Simulation summary

With r2SCAN+U+rVV10, we obtain for TlFe2PdBr8 (Cm) an electron effective mass along the b axis of 0.83 m_0, a m_e* (4° from [001]) of 3.8 m_0 and an electron effective mass at 4° from the normal to the bc plane of 31 m_0.
Calculations on Hg2RhF8 (P-1) with r²SCAN yield an effective electron mass at 13° to the ab-plane normal of 11 m_0 and an effective mass of electrons at an angle of 4° to the crystallographic a axis of 15 m_0.
Calculations on Ca2PbI6 (R-3m) with r2SCAN+rVV10 yield an in-plane (ab) electron effective mass of 0.29 m_0.
With r2SCAN+U, we obtain for PbAc2CoO6 (P21/c) an electron effective mass along the b axis of 0.44 m_0, an effective electron mass at 13° to the ab-plane normal of 0.55 m_0 and an effective mass of electrons at an angle of 13° to the crystallographic a axis of 0.59 m_0.
With r2SCAN+rVV10, we obtain for CsNaAsH (P3m1) an in-plane (ab) electron effective mass of 0.28 m_0 and a conduction-band effective mass along c of 0.42 m_0.
Calculations on C2H4N6O4 (P-1) with r2SCAN+rVV10 yield an electron effective mass m_e* (4° off the b-axis) of 3.8 m_0 and an effective electron mass at 10° to the ab-plane normal of 36 m_0.
Calculations on Cs2Mn(SO4)F3 (P21/c) with r2SCAN+U yield an effective electron mass along a* of 28 m_0.
Calculations on C14H8Cl2N2O4 (P-1) with r2SCAN+rVV10 yield an electron effective mass m_e* along the a direction of 12 m_0.
Calculations on C4H14Cl2N2Pd (P21/c) with r2SCAN+rVV10 yield an electron effective mass m_e* along the a direction of 1.9 m_0.
Calculations on Ag3In2(AsO4)3 (C2/c) with r²SCAN yield an effective electron mass at 14° to the ab-plane normal of 0.30 m_0, an electron effective mass along the b axis of 0.32 m_0 and an effective mass of electrons at an angle of 14° to the crystallographic a axis of 0.33 m_0.
With r²SCAN, we obtain for Ruddlesden–Popper SrNd2Al2O7 an in-plane (ab) electron effective mass of 0.55 m_0 and a conduction-band effective mass along c of 0.79 m_0.
With r2SCAN+rVV10, we obtain for CsAmCl3 (P4/mbm) an in-plane (ab) electron effective mass of 0.40 m_0 and a conduction-band effective mass along c of 0.37 m_0.